According to PBEsol, ordered CdS₀.₂₅Se₀.₅Te₀.₂₅ (space group P4̄m2) has an incompressibility of 51 GPa.
At the MACE-MPA-0 (machine-learned potential) level, Zr4FeCu3 (space group Pmmm) shows an incompressibility of 116 GPa.
According to SevenNet-0 (machine-learned potential), Mg1 Pb2 Se1 Te2 (space group Immm) has an incompressibility of 41 GPa.
At the MACE-MPA-0+D3(BJ) (machine-learned potential) level, Li9 N1 O3 (space group Pm3̄m) shows an incompressibility of 99 GPa.
According to PBEsol, Al2 C1 In1 (space group R3̄m) has an incompressibility of 103 GPa.
According to SevenNet-0 (machine-learned potential), Ni3 Pt2 (space group I4/mmm) (at the lattice parameters of Pt₂Ag₃) has an incompressibility of 60 GPa.
At the PET-OMat-S (machine-learned potential) level, La1 Se1 Te1 Tl1 (space group R3m) shows an incompressibility of 29 GPa.
At the HSE06 level, Ti2MnRh2CuGa2 (space group P-4m2) shows an incompressibility of 194 GPa.
According to PET-OMAD-S (machine-learned potential), CuTa4W5 (space group P4/mmm) has an incompressibility of 233 GPa.
At the MACE-MPA-0 (machine-learned potential) level, Bi1 In1 O7 Si2 (space group C2) shows an incompressibility of 118 GPa.
According to PBEsol, Ga1 Ta1 Y1 (space group P4/nmm) has an incompressibility of 95 GPa.
At the PBEsol level, Cl3 H4 N1 Pb1 (space group R3) shows an incompressibility of 29 GPa.
According to SevenNet-l3i5 (machine-learned potential), Pd1 Pt2 Rh21 (space group Immm) has an incompressibility of 258 GPa.
According to MACE-MPA-0 (machine-learned potential), Ba4 I2 S1 Te1 (space group Imma) has an incompressibility of 26 GPa.
At the MACE-MPA-0 (machine-learned potential) level, Mg2 Sb4 Sr3 (space group C2/m) shows an incompressibility of 31 GPa.
According to r²SCAN, Ca3HgO (space group Pm-3m) has an incompressibility of 56 GPa.
At the PBEsol level, Fe1 Ga5 Zr6 (space group Immm) shows an incompressibility of 116 GPa.
According to MACE-MPA-0 (machine-learned potential), In2 N5 Sc2 Y1 (space group C2/m) has an incompressibility of 168 GPa.
According to r²SCAN, La2NiSn (space group Pnma) has an incompressibility of 54 GPa.
At the LDA level, Bi1 Ca1 Cs1 (space group P4/nmm) (at a pressure of 3 GPa) shows an incompressibility of 33 GPa.
At the r2SCAN+D3(BJ) level, Au1 H1 Se1 (space group P1̄) shows an incompressibility of 18 GPa.
According to MACE-MPA-0 (machine-learned potential), Cu1 Mo2 Ti3 (space group P3̄m1) has an incompressibility of 143 GPa.
At the SevenNet-0 (machine-learned potential) level, Ca3 O3 S4 Ta2 (space group P6₃) shows an incompressibility of 53 GPa.
According to PET-OMAD-S (machine-learned potential), ordered Sn₀.₅Si₂.₅N₄ (space group I4̄) has an incompressibility of 231 GPa.